Calculated properties

| Formula | Space group | System | Method | Mean B–O distance (defect B to 2 O neighbours) [Å] |
|---|---|---|---|---|
| α-quartz SiO2 | P3221 | B on Si's site next to interstitial Na, charge 0, C1 symmetry | RPBE at r²SCAN's lattice | 1.449 |